Calculated properties

With PBEsol, we obtain for Li2MnV3O8 (R3m) a density of 4.198 g/cm³, a mean distance to the nearest neighbour of 1.924 Å, a lattice constant a of 5.719 Å, a lattice constant c of 14.64 Å and a mean distance from the V site to its 6 nearest neighbours of 1.941 Å. Calculations on SnPbGe2 (P-4m2) with PBEsol yield a lattice constant a of 4.389 Å, a lattice constant c of 6.210 Å, a density of 6.540 g/cm³, a mean distance to the nearest neighbour of 2.675 Å, a shortest distance from Pb to its first shell of neighbours of 2.715 Å and a longest distance from Pb to its first shell of neighbours of 2.715 Å. Calculations on Fe22InC6 (Fm-3m) with PBE yield a lattice constant a of 10.55 Å. Calculations on CdI2-type NiO2 ((0001) in-plane biaxial strain of -0.75%) with r²SCAN+rVV10 yield a volume of 10 Å³/atom. With PET-MAD-S 1.6 (machine-learned potential), we obtain for SnYSbS4 (I-4m2) a lowest optical phonon at the zone centre (negative if imaginary) of -193.2 cm⁻¹. Measurements on Si (adamantine, Fd-3m) find a band gap of 1.12 eV (300 K). Calculations on Si (Pm-3m) with GFN1-xTB (tight binding) yield a calculated band gap of 0.0 eV. Calculations on ordered Zr0.5Hf0.5N (P4/mmm) with r²SCAN (remark: without LO-TO splitting) yield a highest zone-center phonon of 514 cm-1. With r²SCAN, we obtain for Li8PbO6 (R-3) (+1.6% [0001] uniaxial strain) an electron effective mass of 0.69 m_e. Calculations on TiSiO4 (C2) (+2% biaxial strain in (010), no Poisson relaxation) with MACE-MPA-0 (machine-learned potential) yield an energy relative to the unstrained cell of 4.504 meV/atom and a mean in-plane stress, positive in tension of 2.273 GPa. Calculations on AgWO3 (Pm-3m) with SevenNet-l3i5 (machine-learned potential) yield a volume of 13 Å³/atom. Calculations on Na2WTlF6 (Fm-3m) with PBEsol yield a formation energy of -1.9 eV/atom. Calculations on La2CoCuSb4 (P-4m2) with PET-OMat-S (machine-learned potential) yield an elastic constant C44 of 22.79 GPa. With PBEsol, we obtain for Ti6GaBSb (P-6) (at 8 GPa) a calculated band gap of 0.0 eV. Calculations on InI (Cmcm) with PBEsol yield a calculated band gap of 0.9 eV. With AM05, we obtain for Ru2FePb (Fm-3m) a bulk modulus of 208 GPa. Calculations on VWTaC3 (P3m1) with PBEsol yield a formation energy of -0.3 eV/atom.